Simulation summary

r2SCAN meta-GGA predicts that CuPS (space group Pnma) has a density of 3.88 g/cm³ and a cohesive energy of 3.63 eV/atom.